BaSrVF6 (space group P-31c) by r²SCAN+U => ab-plane effective electron mass 0.57 m_e, me* along c 0.54 m_e
Fe2B2O5 (space group P1) by r²SCAN+U => electron mass 3° off the a-axis 1.4 m_e, me* at 11° from c 7.7 m_e, conduction-band effective mass 11° off the ac-plane normal 12 m_e